DFT results

crystal, space group, system, method, remark, result
silicon carbide, F-43m, "O substituting for Si at an extrinsic stacking fault (ESF) on (111), q = 0", PBEsol on r2SCAN geometries, not checked against measurements, "E_seg at the site nearest the fault plane, negative for binding 0.027 eV; segregation energy at the lowest-energy site near the fault (negative = bound) 0.009 eV"
Ru, P63/mmc, Al on Ru's site at the coherent twin boundary on (10-11), PBEsol on r2SCAN geometries, not checked against measurements, "ΔE_seg (smaller-volume site in the fault plane, negative = segregation favored) -0.422 eV"